crystal	case	functional	remark	solute segregation energy to the lowest-energy site from a substitutional site in bulk Rh (negative if bound) [eV]
S at the Σ7 (321)[-111] symmetric tilt grain boundary in fcc Rh	one solute atom per 0.81 nm²	r2SCAN	this method missed its lab check	-1.55